Simulation summary

formula & space group & case & functional & remark & result \\
\hline
Ga$_6$Te$_2$Se$_3$S & P3m1, no. 156 & - & r²SCAN+D3(BJ) & - & hole mass (harmonic mean over directions) 0.300 m_e; shear modulus (Hill average) 19.95 GPa; Young's modulus (Hill average) 49.28 GPa; elastic constant C11 97.74 GPa; elastic constant C12 23.80 GPa \\
Mg2HgZnTe4 & Pm & - & DFT-r2SCAN & - & hole mass (harmonic mean over directions) 0.218 m_e \\
1T-HfSe$_2$ & - & +1.5% [0001] uniaxial strain & optB88-vdW & - & hole mass (harmonic mean over directions) 0.258 m_e; energy relative to the unstrained cell 0.847 meV/atom; uniaxial stress, positive in tension 0.646 GPa \\
AlIn$_5$P$_4$Sb$_2$ & Pmm2, no. 25 & - & DFT-r2SCAN & - & hole mass (harmonic mean over directions) 0.135 m_e \\
ZnKRbTe & F-43m, no. 216 & - & MGGAC & - & hole mass (harmonic mean over directions) 0.526 m_e \\
SnTl$_2$SeTe & P2$_1$/m, no. 11 & - & DFT-r2SCAN & - & hole mass (harmonic mean over directions) 0.231 m_e; median energy of the optical transitions 2.760 eV \\
HgCdBeSe$_3$ & P3m1, no. 156 & - & DFT (LDA) & doubtful: the gap is so narrow that the bands may be inverted & hole mass (harmonic mean over directions) 0.104 m_e \\
SiSSe & Ima2 & - & r²SCAN+D3(BJ) & - & hole mass (harmonic mean over directions) 1.587 m_e \\
CO$_2$-I & - & at 1 gigapascals & r²SCAN+D3(BJ) & doubtful & hole mass (harmonic mean over directions) 3.973 m_e \\
SnC & P6$_3$mc, no. 186 & +1.6% strain along [11-20], no Poisson relaxation & optB88-vdW & - & hole mass (harmonic mean over directions) 0.236 m_e; energy relative to the unstrained cell 3.097 meV/atom; uniaxial stress, positive in tension 3.656 GPa \\
AlGa$_2$P$_3$ & Cm, no. 8 & - & PBEsol+D3(BJ) & - & hole mass (harmonic mean over directions) 0.304 m_e \\
Sn2H2Cl4 & P21/c & - & DFT-r2SCAN & doubtful & hole mass (harmonic mean over directions) 2.432 m_e \\